First-principles data

the study of adsorption in HSE06+D4 (starting from r²SCAN's structures) gives the Co2O6Sr3(11-23) surface in R-3c an energy change on hydrogen adsorption using the HSE06 hybrid functional with Grimme's D4 dispersion of -2.26 eV.
the study of adsorption in HSE06+D4 (starting from r²SCAN's structures) predicts that the Ga2InN3(310) surface in Cmc21 has an energy change on hydrogen adsorption using the HSE06 hybrid functional with Grimme's D4 dispersion of -1.39 eV.
the study of adsorption in HSE06+D4 (starting from r²SCAN's structures) gives the P2TiW(001) surface in Imm2 an energy change on hydrogen adsorption using the HSE06 hybrid functional with Grimme's D4 dispersion of -1.30 eV.
the study of adsorption in HSE06+D4 (starting from r²SCAN+rVV10's structures) predicts that the BiInS3(010) surface in Cmc21 has an energy change on hydrogen adsorption using the HSE06 hybrid functional with Grimme's D4 dispersion of 1.15 eV.
the study of adsorption in HSE06+D4 (starting from r²SCAN's structures) predicts that the GeSb3Zr5(10-10) surface in P63/mcm has an energy change on hydrogen adsorption using the HSE06 hybrid functional with Grimme's D4 dispersion of -1.19 eV, an adsorption energy E_ads of OH calculated using HSE06 with the D4 dispersion correction of -2.17 eV and a HSE06-D4 adsorption energy of H relative to that of OH of 0.97 eV.
the study of adsorption in HSE06+D4 (starting from r²SCAN's structures) predicts that the (11-3) surface of LaPt2Al3 in C2/m has an energy change on hydrogen adsorption using the HSE06 hybrid functional with Grimme's D4 dispersion of -0.71 eV, an adsorption energy E_ads of CO calculated using HSE06 with the D4 dispersion correction of -1.45 eV and a HSE06-D4 adsorption energy of H relative to that of CO of 0.74 eV.
the study of adsorption in HSE06+D4 (starting from r²SCAN's structures) predicts that the (110) surface of Rb2Zn3O4 in C2/c (remark: at this coverage) has an energy change on hydrogen adsorption using the HSE06 hybrid functional with Grimme's D4 dispersion of 0.14 eV.
the study of adsorption in HSE06+D4 (starting from r²SCAN's structures) gives the NSn3Zr5(11-22) surface in P63/mcm an energy change on hydrogen adsorption using the HSE06 hybrid functional with Grimme's D4 dispersion of -1.33 eV.
the study of adsorption in HSE06+D4 (starting from r²SCAN's structures) predicts that the delafossite AgO2Sc(01-12) surface has an energy change on hydrogen adsorption using the HSE06 hybrid functional with Grimme's D4 dispersion of 0.372 eV.
the study of adsorption in HSE06+D4 (starting from r²SCAN+rVV10's structures) predicts that the (010) surface of Cs2Ag2ZrTe4 in C222 has an energy change on hydrogen adsorption using the HSE06 hybrid functional with Grimme's D4 dispersion of 1.35 eV.
the study of adsorption in HSE06+D4 (starting from r²SCAN's structures) predicts that the CrSb2Zr5(100) surface in I4/mcm has an energy change on hydrogen adsorption using the HSE06 hybrid functional with Grimme's D4 dispersion of -1.28 eV.
the study of adsorption in HSE06+D4 (starting from r²SCAN+rVV10's structures) predicts that the Cu2LaNa2Te4(001) surface in C2/m has an energy change on hydrogen adsorption using the HSE06 hybrid functional with Grimme's D4 dispersion of 0.27 eV.
the study of adsorption in HSE06+D4 (starting from r²SCAN's structures) predicts that the β-hafnium metal(100) surface has an energy change on hydrogen adsorption using the HSE06 hybrid functional with Grimme's D4 dispersion of -0.99 eV.
the study of adsorption in HSE06+D4 (starting from r²SCAN's structures) gives the CuPd3(112) surface in I4/mmm an energy change on hydrogen adsorption using the HSE06 hybrid functional with Grimme's D4 dispersion of -0.77 eV, an adsorption energy E_ads of CO calculated using HSE06 with the D4 dispersion correction of -2.17 eV and a HSE06-D4 adsorption energy of H relative to that of CO of 1.40 eV.
the study of adsorption in HSE06+D4 (starting from r²SCAN's structures) gives the BIrPd(010) surface in Fdd2 an energy change on hydrogen adsorption using the HSE06 hybrid functional with Grimme's D4 dispersion of -0.76 eV, an energy change on sulfur adsorption using the HSE06 hybrid functional with Grimme's D4 dispersion of -2.42 eV and a HSE06+D4 adsorption energy difference (H minus S) of 1.66 eV.
the study of adsorption in HSE06+D4 (starting from r²SCAN's structures) predicts that the (110) surface of Y3GaO6 in Cmc21 (remark: at this coverage) has an energy change on hydrogen adsorption using the HSE06 hybrid functional with Grimme's D4 dispersion of 1.063 eV.
the study of adsorption in HSE06+D4 (starting from r²SCAN's structures) gives the Cu4P10Sb(10-11) surface in R3m an energy change on hydrogen adsorption using the HSE06 hybrid functional with Grimme's D4 dispersion of -0.33 eV, an adsorption energy E_ads of CO calculated using HSE06 with the D4 dispersion correction of -0.90 eV and a HSE06-D4 adsorption energy of H relative to that of CO of 0.57 eV.
the study of adsorption in HSE06+D4 (starting from r²SCAN's structures) predicts that the (101) surface of MgNiIr in Imma has an energy change on hydrogen adsorption using the HSE06 hybrid functional with Grimme's D4 dispersion of -0.61 eV.
the study of adsorption in HSE06+D4 (starting from r²SCAN's structures) gives the (01-12) face of hematite (diiron trioxide) an energy change on hydrogen adsorption using the HSE06 hybrid functional with Grimme's D4 dispersion of -0.75 eV.
the study of adsorption in HSE06+D4 (starting from r²SCAN+rVV10's structures) predicts that the (11-20) surface of CuPt-ordered GaAlAs2 in R3m has an energy change on hydrogen adsorption using the HSE06 hybrid functional with Grimme's D4 dispersion of 0.69 eV.
the study of adsorption in HSE06+D4 (starting from r²SCAN+rVV10's structures) predicts that the caesium hexafluorohafnate(0001) surface in P-3m1 has an energy change on hydrogen adsorption using the HSE06 hybrid functional with Grimme's D4 dispersion of 2.23 eV.
the study of adsorption in HSE06+D4 (starting from r²SCAN+rVV10's structures) gives the Ba2S4Sn(110) surface in P21/c an energy change on hydrogen adsorption using the HSE06 hybrid functional with Grimme's D4 dispersion of 0.78 eV.
the study of adsorption in HSE06+D4 (starting from r²SCAN's structures) predicts that the C2GaTa3(10-10) surface in P63/mmc has an energy change on hydrogen adsorption using the HSE06 hybrid functional with Grimme's D4 dispersion of -0.26 eV, an energy change on nitrogen adsorption using the HSE06 hybrid functional with Grimme's D4 dispersion of -1.39 eV and a HSE06+D4 adsorption energy difference (H minus N) of 1.13 eV.
the study of adsorption in HSE06+D4 (starting from r²SCAN's structures) gives the ordered Mg0.5Zn0.5O(010) surface in Pmc21 (remark: at this coverage) an energy change on hydrogen adsorption using the HSE06 hybrid functional with Grimme's D4 dispersion of 0.395 eV.